{"formula": "CuGaTeS", "sg": "Cc, No. 9", "xc": "r2SCAN+rVV10", "magnetization M [μB per atom]": 0.00}
{"formula": "CaMg2As2", "sg": "P-3m1", "xc": "hybrid DFT (HSE06)", "magnetization M [μB per atom]": 0.00}
{"formula": "Ba3Ga2Al3", "sg": "P6_3/mmc, No. 194", "xc": "DFT (r2SCAN)", "magnetization M [μB per atom]": 0.00}
{"formula": "Pb2Ti3O8", "sg": "C2/m, No. 12", "xc": "r2SCAN+U", "magnetization M [μB per atom]": 0.00}